Simulation summary

compound	symmetry	theory	remark	total magnetic moment per atom [μB/atom]
CsAsCl4	P21	r²SCAN+rVV10	-	0.00
CrAl₇Bi₄O₁₈	#3	r2SCAN	-	0.00
InTe₅	#8	r²SCAN+rVV10	-	0.00
Zn₃Pd₅Sr₄	#187	r2SCAN	-	0.00
ilmenite-type NbLiO₃	-	HSE06	-	0.00
B₂O₃-I	-	r2SCAN	-	0.00
AlCo₂B₂	#65	r2SCAN	-	0.00
MgCdZn2Se4	I-42m	HSE06	-	0.00
TmAgW2O8	I-4	r2SCAN	4f moments left out	0.00
Ga₂GeS	#122	HSEsol	-	0.00
GaFe₈Hf₃	#160	r2SCAN	-	1.28
Zr₂CO	#166	r2SCAN	-	0.00